HfZr3Si8 (space group Pm) | BEEF-vdW (remark: doubtful: it includes the strain energy of another functional's geometry) | relative energy vs. Cm ordering: 0.060 meV atom⁻¹
ordered GaTe₀.₂₅S₀.₇₅ (space group C2/m, no. 12), P1 order with 50% unlike pairs | HSE06+D3(BJ) (remark: doubtful: it includes the strain energy of another functional's geometry) | relative energy vs. Cm ordering: -13.57 meV atom⁻¹
ordered Zr₀.₅Ti₁.₅B (space group P1, no. 1), P1 order with 41% unlike pairs | HSE06 (remark: doubtful: it includes the strain energy of another functional's geometry) | relative energy vs. Cm ordering: 0.341 meV atom⁻¹
ordered Mg₀.₅Hg₀.₅Se (space group Pm, no. 6) | r²SCAN | relative energy vs. Cm ordering: 1.169 meV atom⁻¹
Cu2CdSnSe3Te (space group Aem2) | HSE06 (remark: doubtful: it includes the strain energy of another functional's geometry) | relative energy vs. Cm ordering: 0.773 meV atom⁻¹
BiS₄Sb (space group P1̄, no. 2) | HSE06+D3 (remark: doubtful: the cells may differ in a second way, such as a distortion that only some of them made, so their differences needn't come from the stated change) | relative energy vs. Cm ordering: 5.367 meV atom⁻¹
O₂S₂Sb₄SeTe (space group P1̄, no. 2), P-1 order with 67% unlike pairs | HSE06+D3 (remark: doubtful: the cells may differ in a second way, such as a distortion that only some of them made, so their differences needn't come from the stated change) | relative energy vs. Cm ordering: 1.807 meV atom⁻¹
TaV3B4 (space group Pm) | SevenNet-l3i5 (machine-learned potential) | relative energy vs. Cm ordering: -18.24 meV atom⁻¹